Computed values

DFT (PBE) gives SnGe (P63/mmc) (remark: doubtful: it includes the strain energy of another functional's geometry) an energy relative to the I-4m2 structure of 32.53 meV/atom.
DFT (r2SCAN) predicts that rhombohedral Ge1 Sb2 Se4 (R3m) (remark: doubtful: it includes the strain energy of another functional's geometry) has an energy relative to the I-4m2 structure of -77.96 meV/atom.
PBEsol+D3(BJ) predicts that orthorhombic ordered Cd0.5Hg0.5Se0.5Te0.5 (Pmm2) (remark: doubtful: it includes the strain energy of another functional's geometry) has an energy relative to the I-4m2 structure of -6.38 meV/atom.
DFT (r2SCAN) gives cristobalite-type GeO2 (P4_12_12) (remark: doubtful: it includes the strain energy of another functional's geometry) an energy relative to the I-4m2 structure of -13.58 meV/atom.
DFT-LDA gives SiSn (P63mc) an energy relative to the I-4m2 structure of -117.7 meV/atom.
PET-OMAD-S (machine-learned potential) gives hexagonal ordered Si0.5Ge0.5 (P6_3/mmc) an energy relative to the I-4m2 structure of 57.13 meV/atom.
DFT (PBEsol) predicts that hexagonal Pb1 Si1 (P6_3/mmc) (remark: doubtful: it includes the strain energy of another functional's geometry) has an energy relative to the I-4m2 structure of 26.98 meV/atom.
LAK predicts that hexagonal Si2 Sn1 (P6/mmm) (remark: doubtful: it includes the strain energy of another functional's geometry) has an energy relative to the I-4m2 structure of 615.4 meV/atom.
PW91 predicts that SiGa (Pm-3m) (remark: doubtful: it includes the strain energy of another functional's geometry) has an energy relative to the I-4m2 structure of 150.2 meV/atom.
DFT (r2SCAN) predicts that SiIn (P63mc) (remark: doubtful: it includes the strain energy of another functional's geometry) has an energy relative to the I-4m2 structure of -0.44 meV/atom.
DFT (PBEsol) predicts that tetragonal ordered Hf0.5Zr0.5O2 (I4_1/a) has an energy relative to the I-4m2 structure of -9.92 meV/atom.
r²SCAN+D3(BJ) gives wurtzite AlSb an energy relative to the I-4m2 structure of -334.1 meV/atom.